Calculated properties

Y$_2$RhPt$_5$ (Pbam), neutral Rh vacancy, 32-site supercell, all Δμ = 0 relative to the elemental phases | r2SCAN | energy of formation: 0.80 eV
Nb5B2As (Fmmm), neutral B interstitial, 32-atom cell, from the pure elements | PET-OMAD-S (machine-learned potential) | energy of formation: 1.70 eV
Rb$_5$NaO$_2$Te (P4/mmm), neutral Rb vacancy (14-fold site), 36-site supercell, all Δμ = 0 relative to the elemental phases | PBEsol | energy of formation: 1.92 eV
AsTe$_2$ (P2$_1$), neutral Te vacancy (site 1 of 4), 36-atom simulation cell, As-rich chemical potentials | r²SCAN+D4 (remark: doubtful: it includes the strain energy of another functional's geometry) | energy of formation: 1.11 eV
ordered Y$_3$Sc$_{0.5}$Al$_{0.5}$N$_4$ (R-3m), neutral Sc-on-Y antisite (site 3 of 3), 48-site supercell, all Δμ = 0 relative to the elemental phases | PBEsol | energy of formation: -0.36 eV
PtSeTe (C2/m), neutral Pt vacancy (next to 3 Se and 3 Te), 36-site supercell, all Δμ = 0 relative to the elemental phases | r²SCAN+D3(BJ) | energy of formation: 2.07 eV
ordered Zr$_{0.5}$Ti$_{0.5}$Ge$_{0.5}$Si$_{1.5}$ (C222$_1$), neutral Si vacancy (14-fold site), 36-site supercell, all Δμ = 0 relative to the elemental phases | r²SCAN+rVV10 (remark: doubtful: it includes the strain energy of another functional's geometry) | energy of formation: 2.24 eV
ordered Cd$_{0.375}$Hg$_{0.5}$Zn$_{0.125}$S (Pm), neutral Cu interstitial, 32-site supercell, all Δμ = 0 relative to the elemental phases | PBEsol | energy of formation: 1.43 eV
FeTa$_2$O$_6$ (C2/m), neutral Ta vacancy, 36-site supercell, all Δμ = 0 relative to the elemental phases | HSE06 (remark: doubtful: it includes the strain energy of another functional's geometry) | energy of formation: 9.92 eV
HfSiO4 (I41/amd), neutral Si-on-Hf antisite, 36-atom cell, from the pure elements | r2SCAN (remark: doubtful) | energy of formation: 7.81 eV
Hf$_2$ZrNbS$_8$ (Pm), neutral S vacancy (site 5 of 8), 24-site supercell, all Δμ = 0 relative to the elemental phases | r²SCAN+D3(BJ) | energy of formation: 3.96 eV
CaSc4Se5 (C2/m), neutral Ca-on-Sc antisite (site 1 of 2), 30-atom cell, from the pure elements | LDA (remark: doubtful: it includes the strain energy of another functional's geometry) | energy of formation: -0.57 eV